Computed values

Q³ α-cristobalite SiO2(101) surface (4.9 SiOH nm⁻²), band of the O-H stretch of hydrogen-bonded OH bonded to Si (one mode per cell) at the reacting site after the step O-MoOCl3* + H2O → O-MoOCl2(OH)* + HCl (earlier: MoOCl4 binds at O-H and loses Cl as HCl), A_cell = 1.6 nm²
functional: DFT (PBEsol)
remark: the product may have lower forms
mean bond distance of the stretching bonds: 0.995 Å